Calculated properties

Task: estimate the transition-state theory on optB88-vdW//r2SCAN+rVV10 result for Co(CO)3(NO) adsorbed on model SiOCH: methylated a-SiO2, 2.8 Si-CH3 nm⁻², 1.4 OH nm⁻² (in-plane cell area 1.45 nm²) (remark: not checked against measurements; one patch of a glass that a learned potential made; the slab may have a lower form).
Answer: Arrhenius activation energy of molecular desorption (250 °C) 0.52 eV, log10 of the rate constant of molecular desorption in s⁻¹ (150 °C) 10.7, log10 of the rate constant of molecular desorption in s⁻¹ (250 °C) 11.9 and log10 of the rate constant of molecular desorption in s⁻¹ (350 °C) 12.7